When an In atom (bonded to 5 O; 2.67 Å from the defect) at interstitial H (charge +1; as a hydroxyl; nearest metals Ga at 2.4 Å, In at 2.7 Å, In at 2.7 Å, Ga at 2.9 Å and Ga at 3.1 Å) in non-crystalline In–Ga–Zn oxide with [In]:[Ga]:[Zn] = 4:1:1 is calculated with r2SCAN meta-GGA (remark: not checked against measurements; a learned potential made the glass; without the cell's charged background, about 0.2 eV higher per unit of positive charge; with the core hole its sign may differ), the In 1s binding energy shift in the initial-state approximation, relative to the In mean in the pristine film is 0.50 eV and the ΔE_B(In 1s, initial state) with respect to the same site in the defect-free cell is 0.37 eV.
We ran r2SCAN meta-GGA on an In atom (bonded to 5 O; 3.32 Å from the defect) at an O vacancy (charge +2; the missing O was bonded to 1 In and 2 Ga; nearest metals In at 2.1 Å, Ga at 2.6 Å, Ga at 2.7 Å, Zn at 3.2 Å and In at 3.3 Å) in non-crystalline In–Ga–Zn oxide with [In]:[Ga]:[Zn] = 2:1:1 (remark: not checked against measurements; a learned potential made the glass; without the cell's charged background, about 0.2 eV higher per unit of positive charge; with the core hole its sign may differ) and found that its In 1s binding energy shift in the initial-state approximation, relative to the In mean in the pristine film is 0.06 eV and its ΔE_B(In 1s, initial state) with respect to the same site in the defect-free cell is -0.11 eV.
When an In atom (neighbours O at 2.03, 2.08, 2.09, 2.17 and 2.36 Å; nearest metal Zn at 3.03 Å; 2.63 Å from the defect) at interstitial H (charge +1; as a hydroxyl; nearest metals Ga at 2.3 Å, Zn at 2.5 Å, In at 2.6 Å, Ga at 2.8 Å and Zn at 3.4 Å) in low-density a-InGaZnO4 (ρ = 5.24 g/cm³) is calculated with r2SCAN meta-GGA (remark: not checked against measurements; a learned potential made the glass; includes a lasting rearrangement of the glass; without the cell's charged background, about 0.2 eV higher per unit of positive charge; with the core hole its sign may differ), the In 1s binding energy shift in the initial-state approximation, relative to the In mean in the pristine film is 0.01 eV and the ΔE_B(In 1s, initial state) with respect to the same site in the defect-free cell is 0.34 eV.
When an In atom (bonded to 5 O; 2.59 Å from the defect) at an O vacancy holding two H (charge +2; as one H on metal and a hydroxyl; the missing O was bonded to 4 In; nearest metals In at 1.9 Å, In at 2.2 Å, In at 2.3 Å, In at 2.5 Å and In at 3.7 Å) in In2O3 in the amorphous state is calculated with r2SCAN meta-GGA (remark: not checked against measurements; a learned potential made the glass; without the cell's charged background, about 0.2 eV higher per unit of positive charge; with the core hole its sign may differ), the In 1s binding energy shift in the initial-state approximation, relative to the In mean in the pristine film is 0.46 eV and the ΔE_B(In 1s, initial state) with respect to the same site in the defect-free cell is 0.22 eV.
When an In atom (bonded to 6 O; to 5 O without the defect; 3.97 Å from the defect) at interstitial H (charge -1; as a hydroxyl; nearest metals Ga at 2.5 Å, In at 2.8 Å, Zn at 2.8 Å, Zn at 3.2 Å and Ga at 3.3 Å) in amorphous In-Ga-Zn oxide (In:Ga:Zn = 3:1:2) is calculated with r2SCAN meta-GGA (remark: not checked against measurements; a learned potential made the glass; it may ionize in a larger cell; metals trap two of the electrons, and in HSE06 such forms are almost never as stable as charge +1; without the cell's charged background, about 0.2 eV higher per unit of positive charge; with the core hole its sign may differ), the In 1s binding energy shift in the initial-state approximation, relative to the In mean in the pristine film is -0.14 eV and the ΔE_B(In 1s, initial state) with respect to the same site in the defect-free cell is 0.10 eV.
When an In atom (bonded to 6 O; 2.94 Å from the defect) at interstitial H (charge +1; as a hydroxyl; nearest metals Zn at 2.3 Å, Zn at 2.5 Å, In at 2.6 Å, Zn at 2.9 Å and In at 2.9 Å) in amorphous In-Zn mixed oxide with a molar In-to-Zn ratio of 1:1 is calculated with r2SCAN meta-GGA (remark: not checked against measurements; a learned potential made the glass; without the cell's charged background, about 0.2 eV higher per unit of positive charge; with the core hole its sign may differ), the In 1s binding energy shift in the initial-state approximation, relative to the In mean in the pristine film is 0.14 eV and the ΔE_B(In 1s, initial state) with respect to the same site in the defect-free cell is 0.26 eV.
We ran r2SCAN meta-GGA on an In atom (bonded to 5 O; 2.97 Å from the defect) at an O vacancy holding two H (charge 0; as two H on metals; the missing O was bonded to 4 In; nearest metals In at 2.1 Å, In at 2.2 Å, In at 2.3 Å, In at 2.3 Å and In at 3.4 Å) in non-crystalline In–Ga–Zn oxide with [In]:[Ga]:[Zn] = 10:1:1 (remark: not checked against measurements; a learned potential made the glass; with the core hole its sign may differ) and found that its In 1s binding energy shift in the initial-state approximation, relative to the In mean in the pristine film is 0.23 eV and its ΔE_B(In 1s, initial state) with respect to the same site in the defect-free cell is -0.08 eV.
We ran r2SCAN meta-GGA on an In atom (bonded to 5 O; to 6 O without the defect; 2.72 Å from the defect) at an O vacancy holding two H (charge +2; as one H on metal and a hydroxyl; the missing O was bonded to 3 In; nearest metals In at 1.8 Å, In at 2.5 Å, In at 2.7 Å, Zn at 3.3 Å and In at 3.5 Å) in non-crystalline In–Ga–Zn oxide with [In]:[Ga]:[Zn] = 3:1:1 (remark: not checked against measurements; a learned potential made the glass; without the cell's charged background, about 0.2 eV higher per unit of positive charge; with the core hole its sign may differ) and found that its In 1s binding energy shift in the initial-state approximation, relative to the In mean in the pristine film is -0.10 eV and its ΔE_B(In 1s, initial state) with respect to the same site in the defect-free cell is -0.40 eV.
When an In atom (bonded to 5 O; 2.62 Å from the defect) at an O vacancy holding two H (charge +2; as one H on metal and a hydroxyl; the missing O was bonded to 3 In; nearest metals In at 2.1 Å, In at 2.5 Å, Zn at 2.8 Å, In at 2.9 Å and Zn at 3.4 Å) in non-crystalline In–Ga–Zn oxide with [In]:[Ga]:[Zn] = 4:2:3 is calculated with r2SCAN meta-GGA (remark: not checked against measurements; a learned potential made the glass; without the cell's charged background, about 0.2 eV higher per unit of positive charge; with the core hole its sign may differ), the In 1s binding energy shift in the initial-state approximation, relative to the In mean in the pristine film is 0.24 eV and the ΔE_B(In 1s, initial state) with respect to the same site in the defect-free cell is 0.06 eV.
We ran r2SCAN meta-GGA on an In atom (bonded to 6 O; 3.99 Å from the defect) at interstitial H (charge -1; as a hydroxyl; nearest metals Zn at 2.1 Å, In at 2.4 Å, Zn at 2.5 Å, Zn at 2.6 Å and Zn at 2.9 Å) in amorphous In-Ga-Zn oxide (In:Ga:Zn = 5:1:6) (remark: not checked against measurements; a learned potential made the glass; the structure isn't a minimum in HSE06; it may ionize in a larger cell; metals trap two of the electrons, and in HSE06 such forms are almost never as stable as charge +1; includes a lasting rearrangement of the glass; without the cell's charged background, about 0.2 eV higher per unit of positive charge; with the core hole its sign may differ) and found that its In 1s binding energy shift in the initial-state approximation, relative to the In mean in the pristine film is -0.36 eV and its ΔE_B(In 1s, initial state) with respect to the same site in the defect-free cell is 0.04 eV.